a polar orthorhombic HfO<sub>2</sub>(111) thin film (space group Pca2_1) with chromium (111) top and bottom electrodes shorted together (body-centred cubic Cr strained onto a film of 6 cation planes, atomically abrupt contacts, single-domain state, zero of polarisation at cubic fluorite) was studied in r²SCAN+rVV10 (remark: the same calculation in HSE06 missed its lab check; the electrode is strained by up to 5.6%; sensitive to spin), where its electron barrier (interface that the polarization points away from) equals 1.38 eV, its electron barrier (interface that the polarization points toward) equals 1.84 eV, its hole barrier (interface that the polarization points away from) equals 3.62 eV and its hole barrier (interface that the polarization points toward) equals 3.16 eV.